First-principles data

formula  case  method  remark  initial-state chemical shift of the In 1s binding energy from its mean in the defect-free film [eV]  initial-state contribution to the In 1s binding energy shift, referenced to the same atom with no defect present [eV]
low-density amorphous InGaZnO4 (5.53 g/cm³)  In atom (bonded to 5 O; to 6 O without the defect; 2.49 Å from the defect) at an O vacancy (charge +2; the missing O was bonded to 3 In and 1 Ga; nearest metals In at 1.7 Å, Ga at 2.5 Å, In at 2.5 Å, In at 2.6 Å and Zn at 3.0 Å)  r2SCAN  not checked against measurements; a learned potential made the glass; includes a lasting rearrangement of the glass; without the cell's charged background, about 0.2 eV higher per unit of positive charge; with the core hole its sign may differ  0.01  0.04
amorphous In-Ga-Zn oxide (In:Ga:Zn = 4:1:1)  In atom (bonded to 5 O; 2.62 Å from the defect) at interstitial H (charge -1; as H on metal; nearest metals In at 1.8 Å, Zn at 2.1 Å, In at 2.6 Å, Zn at 2.8 Å and In at 3.0 Å)  r2SCAN  not checked against measurements; a learned potential made the glass; usually not the lowest form at this charge; without the cell's charged background, about 0.2 eV higher per unit of positive charge; with the core hole its sign may differ  0.05  0.07
a-In2O3  In atom (bonded to 6 O; 2.70 Å from the defect) at interstitial H (charge +1; as a hydroxyl; nearest metals In at 2.5 Å, In at 2.5 Å, In at 2.6 Å, In at 2.7 Å and In at 2.8 Å)  r2SCAN  not checked against measurements; a learned potential made the glass; without the cell's charged background, about 0.2 eV higher per unit of positive charge; with the core hole its sign may differ  -0.16  0.21